Simulation summary

Task: estimate the r2SCAN+rVV10 result for vacant O site near the junction of Si4O5N2 with the (001) surface of Si (4.7 Å into the amorphous Si4O5N2 from interface 1, total charge 0, reaction: among the atoms of Si-Si + a free H atom, a step that forms Si-H) (remark: one path at one site in one model; a more direct path may be much lower; a doubtful saddle; no saddle lies above both ends; more than one step, with one saddle converged; not checked against measurements).
Answer: energy of the transition state relative to the neutral site alone and a free H atom -0.21 eV

Q: What does r2SCAN+rVV10 give for an O vacancy near the interface of orthorhombic Hf0.5Zr0.5O2(100) on amorphous SiO2 (1.8 Å into the amorphous SiO2 from interface 1, total charge 0, reaction: Si-Si + a free H atom → Si• + H-Si, or a bridge of H) (remark: one path at one site in one model; an end point may not be fully relaxed; may include a change elsewhere in the stack; more than one step, with one saddle converged; not checked against measurements)?
A: The energy of the transition state relative to the neutral site alone and a free H atom is -0.10 eV.